Simulation summary

amorphous Ga2O3, O atom (neighbours Ga at 1.87 Å (which has 4 O), Ga at 1.90 Å (4 O), Ga at 2.13 Å (4 O); 2.45 Å from the defect) at an O vacancy (charge +1; the missing O was bonded to 3 Ga; nearest metals Ga at 1.8 Å, Ga at 1.9 Å, Ga at 2.6 Å, Ga at 3.1 Å and Ga at 3.5 Å) by HSE06 on r²SCAN geometries (remark: not checked against measurements; a learned potential made the glass; this form is never the stable one in HSE06) → isotropic ¹⁷O hyperfine constant a_iso -110 MHz, principal ¹⁷O HFCC (smallest in magnitude) -101 MHz, oxygen-17 principal hyperfine parameter A of intermediate magnitude -101 MHz, principal ¹⁷O hyperfine coupling constant of largest magnitude -129 MHz
Si [Fd-3m, cubic], Fe on an interstitial site at the Frank sessile partial dislocation of interstitial type, Burgers vector 1/3⟨111⟩, line along ⟨110⟩, fault plane (111), core structure: 5/7 ring, with every atom fourfold, one defect per 15.4 Å of line by dielectric-dependent r²SCAN hybrid on r²SCAN geometries (remark: the same calculation in r2SCAN missed its lab check) → segregation energy to the dislocation for charge state +1, sign chosen so that positive means attraction 0.59 eV
GaN (wurtzite), Ca content 16.7% and Si content 16.7% of cation sites, fully relaxed, single Ga32Ca8Si8N48 SQS, single domain by r2SCAN (remark: not checked against measurements; functionals disagree widely) → e33 0.58 C m⁻²
single F-for-O substitution in an amorphous oxide with cation composition In:Ga:Zn = 4:2:3, first shell of the O site before the defect is introduced: Zn at 2.08 Å, In at 2.11, 2.18 and 2.21 Å by r2SCAN (remark: a learned potential made the glass; not checked against measurements; one site in one model) → reaction energy for filling the oxygen vacancy with ½F2 (charge state 0 → +1, Fermi level at the CBM, negative if favorable) -5.11 eV, reaction energy for filling the oxygen vacancy with ½F2 (charge state +2 → +1, Fermi level at the CBM, negative if favorable) -4.61 eV
hexagonal BaZrSe3 [P63/mmc], r2SCAN structure by PBEsol + Boltzmann transport with a constant relaxation time (remark: the same calculation in r2SCAN missed its lab check on Hall coefficients for a constant mean free path; without dispersion, so weakly bound layers or chains may lie too far apart; its Fermi surface is small, so slight doping could change this greatly; it has a gap, or nearly one, in some functional, so may be no metal; the mean Hall coefficient's sign depends on the scattering that is assumed; may not be converged) → ordinary Hall coefficient R_0 at 295 K in a weak field parallel to a (negative for electron-like carriers) -111 ×10⁻¹⁰ m³/C, low-field ordinary R_H (295 K, H ∥ c) 50.0 ×10⁻¹⁰ m³/C, directional mean of the ordinary Hall coefficient for ω_cτ ≪ 1 at 295 K (R_H < 0 for electrons) -57.6 ×10⁻¹⁰ m³/C
amorphous InGaZnO4 (a-InGaZnO4), O atom (bonded to 2 In, 1 Ga and 1 Zn; 3.01 Å from the defect) at an O vacancy holding one H (charge +1; as H on metal; the missing O was bonded to 2 In and 1 Zn; nearest metals In at 2.1 Å, In at 2.1 Å, Zn at 2.3 Å, Ga at 2.9 Å and Zn at 3.1 Å) by r2SCAN (remark: such values missed their lab check; a learned potential made the glass; the structure isn't a minimum in HSE06; the sign means little, as η is near 1) → ¹⁷O QCC (C_Q) -2.54 MHz, quadrupolar asymmetry parameter η_Q 0.93
the first transition state in the aqueous cleavage of the Ge-N bond of Ge(OH)3-NHGe(OH)3 (a cluster model of the oxidised surface of a nitride of Ge) by HCl, 3 further explicit waters, etchant at 1 mol/L, its parts already together, associative path; at this point: Ge-Cl forms by ωB97M-V/SMD//B3LYP-D4 → Ge-N Wiberg bond order (bond to the leaving group) 0.62, IAO-derived charge of the germanium center 1.68 e, IAO charge on the leaving N -0.89 e, Wiberg bond index of the forming Ge–Cl bond 0.26
the gas-phase dissociative electron attachment e⁻ + MoO2S → MoOS⁻ + O by B2GP-PLYP-D3(BJ)//ωB97X-D3(BJ) (remark: not checked against measurements) → thermodynamic threshold energy at 0 K 3.95 eV
hcp Ru(0001) / ~10 Å melt-quenched W2C / hcp Ru(0001) junction, small samples, N = 3, lowest-energy one taken, film stack named from the bottom layer upward, close-packed directions parallel by PBEsol (remark: the same calculation in r2SCAN missed its lab check; a learned potential made the glass; the film has reacted with the leads) → unrelaxed work of separation at the weakest rigid cut 5.81 J m-2, relaxed work of separation at the weakest rigid cut 5.20 J m-2, unrelaxed work of separation of the lower Ru/W2C interface 5.77 J m-2, unrelaxed separation work between the W2C and the overlying Ru 5.95 J m-2
YOsB4 [Pbam, orthorhombic], geometry optimized at the r²SCAN level, axis convention c < a < b by r²SCAN + SOC + Boltzmann transport with a constant mean free path (remark: the same calculation in r2SCAN missed its lab check) → ordinary Hall coefficient R_0 at 295 K in a weak field parallel to a (negative for electron-like carriers) -8.08 ×10⁻¹⁰ m³/C, initial slope dρ_H/dB of the ordinary Hall resistivity for B ∥ b at 295 K (negative if electron-like) -8.70 ×10⁻¹⁰ m³/C, low-field ordinary R_H (295 K, H ∥ c) -9.58 ×10⁻¹⁰ m³/C, directional mean of the ordinary Hall coefficient for ω_cτ ≪ 1 at 295 K (R_H < 0 for electrons) -8.79 ×10⁻¹⁰ m³/C
InP [P63mc], slip by [0001] on (10-10), between atomic planes 2.41 Å apart by HSE06 on r²SCAN geometries (remark: not checked against measurements; the cell has little or no gap; the true top may lie between two points) → unstable stacking-fault energy, relaxed only along the normal 1577 mJ/m²
quartz (SiO2) [P3_221, trigonal], B_{Si}, growth conditions chosen to minimise the dopant's formation energy, chemical potentials of -4.7 eV (B) and -6.86 eV (Si) referenced to the elements by r²SCAN with HSE06 band edges (remark: an unsure finite-size correction; not checked against measurements) → formation energy at the VBM for charge state +3 2.21 eV
amorphous TiO2 surface with an OH density of 4.1 nm⁻², MoCl5 adsorbed on a full inhibitor layer of trimethoxy(propyl)silane (bound by Si(nPr)(OMe)3 + H* → SiC5H13O2* + CH4O; 2.0 per nm²), slab cell with a surface area of 1.46 nm² by optB88-vdW//r²SCAN+rVV10 (remark: not checked against measurements; one patch of a glass that a learned potential made) → energy of molecular adsorption, with negative values meaning bound -0.97 eV
substitutional Ta on the Hf site in freestanding 1T-HfSe2 monolayer by HSE06 (remark: not checked against measurements) → formation energy when neutral (from bcc Ta and hcp Hf) 2.36 eV
Al substituting for Sc at the Σ3 (112)[1-10] symmetric tilt grain boundary in L12 Al3Sc, solute coverage 0.61 atoms/nm² by LAK + Landauer transport (remark: the same calculation in r2SCAN missed its lab check on pure metals' clean boundaries; may not be converged) → additional specific resistance due to the solute 0.050 fΩ m², AR 1.82 fΩ m², average electron reflection coefficient 50.6 %, Landauer conductance per unit cross-sectional area 0.2775 ×10¹⁵ S/m²
Cl at the asymmetric 61.9° grain boundary (1 -5 5)/(-7 -1 1) (Σ17) in fluorite CoSi2, lowest arrangement found, 3.96 solute atoms per nm² by r2SCAN (remark: the solute changed the boundary's structure; a lower structure may exist) → nearest-neighbor Cl-Si distance (shortest) 2.17 Å, ⟨q_Bader⟩ of solute Cl -0.71 e, average Voronoi volume of the Cl solute atoms 18.8 Å³
amorphous indium gallium zinc oxide with an atomic ratio of In:Ga:Zn = 3:1:1, O atom (bonded to 2 In and 2 Zn; 2.76 Å from the defect) at interstitial H (charge -1; as a hydroxyl; nearest metals In at 2.5 Å, Zn at 2.7 Å, In at 2.7 Å, In at 2.8 Å and Zn at 3.1 Å) by HSE06 on r²SCAN geometries (remark: such values missed their lab check; a learned potential made the glass; it may ionize in a larger cell; metals trap two of the electrons, and in HSE06 such forms are almost never as stable as charge +1) → ¹⁷O QCC (C_Q) 1.94 MHz
hexagonal wurtzite AlN with a cation-site Ti fraction of 4.17% and an anion-site C fraction of 4.17%, fully relaxed, single Al46Ti2C2N46 SQS, single domain by PBEsol (remark: not checked against measurements) → elastic stiffness constant C11 368 GPa, elastic stiffness constant C12 139 GPa, elastic stiffness constant C13 110 GPa, elastic stiffness constant C33 333 GPa, elastic stiffness constant C44 109 GPa
clean p(2×2)-reconstructed Ge(100) surface with asymmetric (buckled) dimers after uptake of 9.4 H atoms/nm², A = 1.28 nm² per surface cell by r²SCAN+rVV10 (remark: a rebuilt layer, which a real surface needn't reach; from a provisional projection) → arithmetic mean of the H-Ge ICOHP over added H atoms bonded to 1 Ge -6.02 eV, ICOBI bond index of the H–Ge bonds, averaged over added H with Ge coordination number 1 0.94
amorphous Si3N4, surface groups: 4.3 NH2/nm² + 4.3 NH/nm², reaction N-H* + TiBr4 → N-TiBr3* + HBr, slab cell with a surface area of 1.16 nm² by optB88-vdW//r²SCAN+rVV10 (remark: r2SCAN+rVV10 missed its lab check on barriers; its edge-sharing tetrahedra may be unusually reactive; one patch of a glass that a learned potential made; the saddle may be that of another motion; the slab has a lower form) → ΔE_TS (vs. separated reactants) -0.59 eV
BN [F-43m, cubic], N_{i}, charge +1, spin 1, about D2d symmetry, nucleus: B with 4 N at 1.49 to 1.57 Å, 1.49 Å from the atom with the most spin, mean of 4 alike by PBEsol on HSE06 geometries → ¹¹B isotropic HFCC 10.2 MHz, ¹¹B anisotropic hyperfine constant b (A∥ = a + 2b) 4.32 MHz, nuclear quadrupole coupling constant of ¹¹B 0.98 MHz, Voronoi atomic spin population ρ 0.041 electrons
wurtzite Al0.67Sc0.33N with Zn on 8.33% of the cation sites and O on 8.33% of the anion sites, stress-free, one quasi-random Al28Sc16Zn4N44O4 cell, single domain by r²SCAN+rVV10 → frozen-ion piezoelectric constant e33 -0.45 C m⁻², ion-relaxation contribution to e33 3.41 C m⁻², clamped-ion elastic constant C33 346 GPa
Ge-O bond breaking by HF2⁻(aq) in GeO2 modeled as a GeCl(OH)2-OGeH3 cluster, 3 extra explicit H2O, [etchant] = 1 M, associative pathway by r²SCAN-D4/SMD//B3LYP-D4 (remark: this method missed its lab check; the change with temperature is unreliable) → decadic logarithm of the Eyring–Polanyi rate per bond in s⁻¹ at 80 °C with etchant at 1 mol dm⁻³ 7.9
Ruddlesden-Popper phase Sr2ZrO4, (001) film at -2% biaxial strain, space group Pbca, the ideal Ruddlesden-Popper cell's axes a ≤ b, single domain at 0 K and fixed strain by r²SCAN+rVV10 with PBEsol's Born charges and ε∞ (remark: not checked against measurements) → orientationally averaged static dielectric constant 24.8, out-of-plane static κ 14.5, static ε_r (E ∥ a) 30.0, static permittivity ε_b 30.0, static relative permittivity along the c axis 14.5